When the elementary step CH2C(O)CHC(C)O* + * → CH2C(CH)O* + CCO* on Ru(10-11) is calculated with r2SCAN+rVV10//rev-vdW-DF2 (remark: not checked against measurements), the energy of reaction with all species adsorbed separately is 0.18 eV.

We ran DD-r2SCAN on interstitial C in beta-Si3N4 (space group P63/m) (net spin 2 μB at charge 0 and 1 μB at charge -1) and found that its offset ΔQ of the potential energy curve minima for charge states 0 and -1 is 2.89 amu^½ Å and its maximum atomic displacement between charge states 0 and -1 is 0.37 angstrom.

We ran rev-vdW-DF2//r2SCAN+rVV10 on the etch step HBr(g) → Br (on 1 In) + H (on 1 P) (HBr splitting its H-Br bond, starting over In and P) on InP(110) at zero adsorbate coverage (surface unit cell of 1.47 nm²) (remark: not checked against measurements) and found that its initial-state adsorption energy E_ads (negative values indicate binding) is -0.35 eV, its reaction energy from the separated reactants to the product is -1.44 eV and its ΔE_rxn for the same dissociation from isolated reactants to the lowest-energy product located (not necessarily the bonding shown in the equation) is -1.56 eV.

We ran r2SCAN meta-GGA on Ti on the Nb site in ferroelectric lithium niobate (space group No. 161) (remark: this charge state isn't settled) and found that its nearest-neighbour Ti–O distance, charge state +3 is 1.77 angstrom, its Ti displacement from the ideal lattice site, charge state +3 is 0.65 angstrom, its nearest-neighbour Ti–O distance, charge state +2 is 1.80 angstrom and its Ti displacement from the ideal lattice site, charge state +2 is 0.60 angstrom.

When self-trapped holes (a peroxide at charge +2) in amorphous InGaZnO4 (cooled at 3 K/ps) (on atoms within a few Å of an O site at the top of the valence band, originally bonded to Zn at 1.89 Å, Zn at 1.94 Å, Zn at 1.99 Å, Zn at 2.10 Å) is calculated with r2SCAN meta-GGA (remark: a learned potential made the glass; not checked against measurements, and a related check on crystals missed; a single hole may be bound too weakly; one site in one model; a lower form of another sort isn't counted; the holes would rather be in the valence band), the (+/0) donor level below the conduction band is 1.91 eV and the (+/0) donor level above the valence band is -0.56 eV.

We ran r2SCAN+rVV10 on rescaled rev-vdW-DF2 geometries on As substituting for one Ru atom at a depth of 0.2 Å in Ru/Si-terminated RuSi(110) (CsCl structure) (off-site relaxation of As) (remark: the same calculation in rev-vdW-DF2 missed its lab check on pure metals; metastable, as the impurity lies lower away from the site) and found that its ΔE_sub (As from AsH3(g) − 3/2 H2(g), Ru to Ru(s)) is 0.87 eV and its energy of the impurity at this site relative to the same kind of site 4.2 Å deep (negative means more stable here) is -3.56 eV.

When the reaction O-H* + Ta(NMe2)5 → O-Ta(NMe2)4* + HNMe2 (Ta(NMe2)5 = pentakis(dimethylamido)tantalum) on TiN(111) terminated by a full O overlayer where the next N plane would sit, with one H per three O (0.93 nm² surface unit cell) is calculated with rev-vdW-DF2//r2SCAN+rVV10 (remark: not checked against measurements; crowded by its periodic images), the overall reaction energy, separated reactants to separated products is -0.75 eV.

When a perovskite-type SrTiO3/BaTiO3 superlattice with (110) interfaces (1 and 1 cation planes in turn, stress-free, space group Pm, pseudocubic axes a ≤ b) is calculated with PBEsol on r2SCAN+rVV10 geometries (remark: this method missed its lab check), the electronic contribution to the permittivity along a is 6.03, the ε_∞ along b is 6.03 and the optical dielectric constant along the c axis is 6.26.

When the complex formed by Al on the Si site and C on the O site in alpha-quartz silica (C1 geometry, q = +3) is calculated with PBEsol at r2SCAN's lattice (remark: the structure may be metastable in r2SCAN), the C–O bond length at the defect is 1.123 angstrom.

We ran HSE06 hybrid DFT on oxygen-vacancy–nitrogen complex near the amorphous SiO2/amorphous InGaZnO4 interface (model no. 2) (1.2 Å deep in a-InGaZnO4, measured from interface 1) (remark: one site in one model; shallow levels aren't counted) and found that its thermodynamically stable charge state with E_F at the valence band maximum of amorphous InGaZnO4 is 3 e and its charge state of lowest formation energy at the conduction band minimum of amorphous InGaZnO4 is 0.00 e.

When L12 Pt3Ga (space group No. 221) (r2SCAN-optimized geometry) is calculated with LAK (remark: the lattice has imaginary phonons at 295 K in one or more functionals), the ρλ at constant λ is 11.0 ×10⁻¹⁶ Ω m².

We ran rev-vdW-DF2//r2SCAN+rVV10 on the reaction CH3* + H* → CH4(g) (recombinative desorption) at neighbouring atoms of two dimers in one row (Si-CH3 and Si-H) on Si(001)-(2×1) with no spectator adsorbates around the reaction site (surface cell area 2.36 nm²) (remark: r2SCAN+rVV10 missed its lab check on barriers) and found that its ΔE‡ is 2.49 eV and its E_a,rev (from adsorbed products) is 1.31 eV.